Computed values

| Compound | Space group | System | Method | Remark | Result |
|---|---|---|---|---|---|
| rhombohedral Al4C3 | - | neutral C_{Al} center (4-fold site), under -1.5% of biaxial strain in the (0001) plane, 28-atom cell | vdW-DF-cx | doubtful: the moment doesn't fit the electron count, so bands are partly filled on this k-mesh | total spin moment m_s of the cell 0.868 Bohr magnetons; highest spin magnetic moment among all atomic sites 0.315 Bohr magnetons |
| ordered W0.5Mo0.5O2 | - | freestanding sheet | PBEsol | - | a 2.802 Å; unit-cell edge length b 4.854 Å; avg. NN distance r_NN 2.019 Å; vertical distance between the top and bottom atoms 2.446 Å; average bond length from O to its 3 closest atoms 2.028 Å |
| ordered Sn0.1Ge0.9 | R3m, No. 160 | neutral Sn_{Ge} center (site 3 of 9), 30-atom cell, Sn-rich | PBE | doubtful: it includes the strain energy of another functional's geometry | E_f 0.41 eV |
| Pt2Mo-type VNi2(001) slab | Immm, No. 71 | 15.0 Å film | r2SCAN | - | work function φ 4.93 eV |